Calculated properties

1. Mo<sub>2</sub>Nb<sub>2</sub>Ta in Cmcm: r2SCAN modulus of rigidity (G) 60 GPa, E-modulus 165 GPa
2. Cu3VSe4 in I-42m: r2SCAN modulus of rigidity (G) 19 GPa, E-modulus 52 GPa
3. V<sub>2</sub>ZrRb<sub>2</sub>O<sub>8</sub> in P-3: r2SCAN+U modulus of rigidity (G) 16 GPa, E-modulus 40 GPa
4. Nb<sub>2</sub>LiSe<sub>4</sub> in P-3m1: r2SCAN modulus of rigidity (G) 29 GPa, E-modulus 72 GPa
5. NbHfC<sub>2</sub> in R-3m: r2SCAN modulus of rigidity (G) 208 GPa, E-modulus 501 GPa
6. ordered Cd<sub>0.2</sub>Zn<sub>0.8</sub>S in R3m: r2SCAN+rVV10 modulus of rigidity (G) 29 GPa, E-modulus 78 GPa
7. Mo<sub>2</sub>Ti<sub>2</sub>C<sub>3</sub> in C2/m: r2SCAN modulus of rigidity (G) 157 GPa, E-modulus 385 GPa
8. Ga7AlSb8 in F-43m: r2SCAN modulus of rigidity (G) 34 GPa, E-modulus 85 GPa
9. rock-salt BaSe in Fm-3m: r2SCAN+rVV10 modulus of rigidity (G) 24 GPa, E-modulus 59 GPa
10. Fe3PdSb8 in P2/m: r2SCAN modulus of rigidity (G) 57 GPa, E-modulus 140 GPa
11. TcTi<sub>7</sub>Al<sub>16</sub>O<sub>40</sub> in Fmm2: r2SCAN modulus of rigidity (G) 102 GPa, E-modulus 263 GPa
12. Sc<sub>6</sub>Te<sub>2</sub>Se in C2/m: r2SCAN+rVV10 modulus of rigidity (G) 45 GPa, E-modulus 112 GPa
13. WAlSi in P3212: LDA modulus of rigidity (G) 139 GPa, E-modulus 343 GPa
14. Rb2Pb2Te3 in Pnma: r2SCAN+rVV10 modulus of rigidity (G) 10 GPa, E-modulus 25 GPa
15. NiNa<sub>2</sub>O<sub>3</sub> in C2/m: r2SCAN modulus of rigidity (G) 74 GPa, E-modulus 183 GPa
16. Rh7B3 in P63mc: r2SCAN modulus of rigidity (G) 69 GPa, E-modulus 190 GPa